[r2SCAN] Mn6Bi3Se2S in C2/m (remark: not the ground state): avg. distance from S to its 6 NNs = 2.631 Å, avg. distance from Se to its 6 NNs = 2.715 Å
[LAK] Pb3SiGe4 in Amm2 (remark: doubtful: it includes the strain energy of another functional's geometry): formation energy from the elements = 0.3 eV per atom
[PBEsol] Pb4SSeTe2 in R-3m: C33 = 70.62 GPa, C44 = 46.73 GPa, Poisson's ratio (Voigt–Reuss–Hill average) = 0.261, longitudinal sound velocity vl (polycrystalline) = 3.273 km/s, polycrystalline transverse sound velocity = 1.863 km/s, θD from the mean sound velocity = 198.3 K
[BEEF-vdW] LaTi3 in Cmmm: mean density of states in a window of roughly ±0.2 eV centred on EF = 1.468 states/eV per atom
[PBEsol] GaAl2B2N5 in Imm2, pressurized to 2 GPa: cell volume per atom = 9 Å3/atom
[r2SCAN] Ag3AlGa2O6 in C2/m, +2% axial strain in the [001] direction: calculated bandgap energy = 1.3 eV
[HSE06] GaAl2BN4 in P3m1: ρ_calc = 4.151 g/cm³, avg. NN distance rNN = 1.766 Å, lattice parameter a = 3.001 Å, lattice parameter c = 9.771 Å, average distance from the N site to the atoms in its nearest-neighbour shell = 1.828 Å
[HSE12s] indium(I) selenide (In2Se) in P-3m1, using the In2Te cell parameters: mean density of states in a window of roughly ±0.2 eV centred on EF = 0.179 states/eV per atom, avg. Fermi velocity vF = 5.887 10⁵ m/s
[r2SCAN] Cu3In in Pm-3m: electron-phonon coupling constant λ = 0.339, mean free path le of conduction electrons at 300 K = 15.36 nm
[r2SCAN] Y3Ru2Ni in P4/mmm, -1% equibiaxial strain in (110): cell volume per atom = 19 Å3/atom
[LDA] CoGa2 in P4/mmm: mean density of states in a window of roughly ±0.4 eV centred on EF = 0.511 states/eV per atom
[HSE06] BaIn2 in P63/mmc: cell volume per atom = 33 Å3/atom
[PBEsol] calcium pyrovanadate (Ca2V2O7) in C2/m: Voigt–Reuss–Hill shear modulus = 30.03 GPa, VRH Young's modulus = 79.80 GPa, highest phonon frequency at q = 0 for the cell used in the calculation = 921.2 cm⁻¹, Poisson's ratio (Voigt–Reuss–Hill average) = 0.329, longitudinal sound velocity vl (polycrystalline) = 6.223 km/s, polycrystalline transverse sound velocity = 3.144 km/s
[r2SCAN] AuCu5 in P-62m: cell volume per atom = 13 Å3/atom
[PBEsol+DMFT] MgTi2O4 in Fd-3m, +1% axial strain in the [001] direction: maximum PM-phase persistent d-shell moment = 0.394 Bohr magnetons, instantaneous d-shell moment (maximum over sites) = 1.346 Bohr magnetons, QP mass enhancement = 1.742
[HSE06] Cu2HgSnSTe2Se in Cm: cell volume per atom = 27 Å3/atom
[LDA] Cd2Hg2ZnTe5 in R3m: formation energy from the elements = -0.3 eV per atom
[PBEsol] Hg3ZnSeTe3 in Pmm2, +1.6% equibiaxial strain in (001): calculated bandgap energy = 0.0 eV
[PBEsol] Mg2VO4 in C2/m: cell volume per atom = 11 Å3/atom
[HISS] La2AlSi2 in Immm (remark: without LO-TO splitting): highest Γ-point phonon frequency = 341 cm⁻¹
[HISS] CuTaAl6 in P4/mmm, using the TiTaAl6 cell parameters: mean density of states in a window of roughly ±0.2 eV centred on EF = 0.323 states/eV per atom
[r2SCAN] Au4AgIn in C2/m: electrical resistivity at 300 K = 8 μΩ cm
[optB88-vdW] V3Mo5 in P4/mmm (remark: doubtful: the average over energy may be far from the value at the Fermi level itself, and can even change the other way): mean density of states in a window of roughly ±0.2 eV centred on EF = 0.574 states/eV per atom
[GW (G0W0@HSE06)] In4Ga3AlSb8 in P-4m2: calculated minimum direct energy gap = 0.765 eV